| compound | case | functional | remark | interlayer separation measured between the facing planes of atoms [Å] | electrostatic potential step Δφ across the slab (vacuum above minus below) [mV] | interlayer shear mode (SM) frequency for rigid layers [cm-1] | ω_LBM (rigid layers) [cm-1] |
|---|---|---|---|---|---|---|---|
| bilayer of WSiGeN4 (N-Ge-N-W-N-Si-N from the bottom) on MoSi2N4 in AbBcBbA BaAcAaB stacking | sites lettered from the bottom, anions in capitals, strained to a common lattice | rev-vdW-DF2 | not checked against measurements | 2.859 | 616.3 | 20.9 | 30.5 |